Computed values

formula	symmetry	system	functional	remark	²⁷Al nuclear quadrupole coupling constant (NQCC) [MHz]	site spin magnetisation (Voronoi-cell integration) [electrons]
2H-aluminium nitride	-	H(i)–Li(Al), charge +1, spin 1, about Cs symmetry, nucleus: Al with 4 N at 1.87 to 1.90 Å, 1.9 Å from the atom with the most spin, mean of 4 alike	PBEsol on HSE06 geometries	the ground state is unsure	3.26	0.001
α-Al2O3	R-3c	Cl on O's site next to Hf on Al's site, charge +1, spin 1/2, about C1 symmetry, nucleus: Al with 6 O at 1.84 to 2.00 Å, 3.48 Å from the atom with the most spin	r²SCAN on HSE06 geometries	-	-4.49	0.006